Calculated properties

Calculations on gaseous V(SiH3)Cl3 (name: trichloro(silyl)vanadium) with binary-encounter-Bethe (BEB) theory on Hartree-Fock orbitals with an ωB97M-V threshold (remark: not checked against measurements; Hartree-Fock's electronic state may differ from DFT's) yield a total electron-impact ionization cross section Q_ion(10 eV) of 0.103 Å², a total electron-impact ionization cross section Q_ion(12 eV) of 0.294 Å², a total electron-impact ionization cross section Q_ion(15 eV) of 1.65 Å², a total electron-impact ionization cross section Q_ion(20 eV) of 5.65 Å², a total electron-impact ionization cross section Q_ion(30 eV) of 10.9 Å² and a total electron-impact ionization cross section Q_ion(50 eV) of 15.1 Å². Calculations on gaseous IrBr(CO)2 (name: bromodicarbonyliridium) with binary-encounter-Bethe (BEB) theory on Hartree-Fock orbitals with an ωB97M-V threshold (remark: not checked against measurements; Hartree-Fock's electronic state may differ from DFT's) yield a total electron-impact ionization cross section Q_ion(10 eV) of 0.0919 Å², a total electron-impact ionization cross section Q_ion(12 eV) of 0.615 Å², a total electron-impact ionization cross section Q_ion(15 eV) of 2.25 Å², a total electron-impact ionization cross section Q_ion(20 eV) of 4.88 Å², a total electron-impact ionization cross section Q_ion(30 eV) of 9.12 Å² and a total electron-impact ionization cross section Q_ion(50 eV) of 12.8 Å². Calculations on gaseous HfCpMe3 (name: (cyclopentadienyl)trimethylhafnium) with binary-encounter-Bethe (BEB) theory on Hartree-Fock orbitals with an ωB97M-V threshold (remark: not checked against measurements; Hartree-Fock's electronic state may differ from DFT's) yield a total electron-impact ionization cross section Q_ion(10 eV) of 0.337 Å², a total electron-impact ionization cross section Q_ion(12 eV) of 1.64 Å², a total electron-impact ionization cross section Q_ion(15 eV) of 3.99 Å², a total electron-impact ionization cross section Q_ion(20 eV) of 9.41 Å², a total electron-impact ionization cross section Q_ion(30 eV) of 17.0 Å² and a total electron-impact ionization cross section Q_ion(50 eV) of 23.0 Å². Calculations on gaseous Ru(OH)3 (name: trihydroxoruthenium) with binary-encounter-Bethe (BEB) theory on Hartree-Fock orbitals with an ωB97M-V threshold (remark: not checked against measurements; Hartree-Fock's electronic state may differ from DFT's) yield a total electron-impact ionization cross section Q_ion(10 eV) of 0.0584 Å², a total electron-impact ionization cross section Q_ion(12 eV) of 0.187 Å², a total electron-impact ionization cross section Q_ion(15 eV) of 0.838 Å², a total electron-impact ionization cross section Q_ion(20 eV) of 2.65 Å², a total electron-impact ionization cross section Q_ion(30 eV) of 5.72 Å² and a total electron-impact ionization cross section Q_ion(50 eV) of 8.59 Å². Calculations on gaseous Ni(MeCp)(OH) (name: hydroxo(methylcyclopentadienyl)nickel) with binary-encounter-Bethe (BEB) theory on Hartree-Fock orbitals with an ωB97M-V threshold (remark: not checked against measurements; its ionization threshold is unsure; Hartree-Fock's electronic state may differ from DFT's) yield a total electron-impact ionization cross section Q_ion(10 eV) of 0.373 Å², a total electron-impact ionization cross section Q_ion(12 eV) of 1.03 Å², a total electron-impact ionization cross section Q_ion(15 eV) of 2.32 Å², a total electron-impact ionization cross section Q_ion(20 eV) of 5.46 Å², a total electron-impact ionization cross section Q_ion(30 eV) of 10.4 Å² and a total electron-impact ionization cross section Q_ion(50 eV) of 15.1 Å². With binary-encounter-Bethe (BEB) theory on Hartree-Fock orbitals with an ωB97M-V threshold, we obtain for gaseous GaMe3(OH2) (name: aquatrimethylgallium) (remark: not checked against measurements) a total electron-impact ionization cross section Q_ion(10 eV) of 0.146 Å², a total electron-impact ionization cross section Q_ion(12 eV) of 0.725 Å², a total electron-impact ionization cross section Q_ion(15 eV) of 1.94 Å², a total electron-impact ionization cross section Q_ion(20 eV) of 5.19 Å², a total electron-impact ionization cross section Q_ion(30 eV) of 9.79 Å² and a total electron-impact ionization cross section Q_ion(50 eV) of 13.7 Å². With binary-encounter-Bethe (BEB) theory on Hartree-Fock orbitals with an ωB97M-V threshold, we obtain for gaseous AlBr3(PMe3) (name: tribromo(trimethylphosphine)aluminium) (remark: not checked against measurements) a total electron-impact ionization cross section Q_ion(10 eV) of 0.128 Å², a total electron-impact ionization cross section Q_ion(12 eV) of 1.44 Å², a total electron-impact ionization cross section Q_ion(15 eV) of 5.01 Å², a total electron-impact ionization cross section Q_ion(20 eV) of 11.3 Å², a total electron-impact ionization cross section Q_ion(30 eV) of 19.6 Å² and a total electron-impact ionization cross section Q_ion(50 eV) of 25.5 Å². With binary-encounter-Bethe (BEB) theory on Hartree-Fock orbitals with an ωB97M-V threshold, we obtain for gaseous IrHCl3 (name: trichlorohydridoiridium) (remark: not checked against measurements; its ionization threshold is unsure; Hartree-Fock's electronic state may differ from DFT's) a total electron-impact ionization cross section Q_ion(10 eV) of 0.0204 Å², a total electron-impact ionization cross section Q_ion(12 eV) of 0.186 Å², a total electron-impact ionization cross section Q_ion(15 eV) of 1.39 Å², a total electron-impact ionization cross section Q_ion(20 eV) of 4.64 Å², a total electron-impact ionization cross section Q_ion(30 eV) of 9.25 Å² and a total electron-impact ionization cross section Q_ion(50 eV) of 13.1 Å².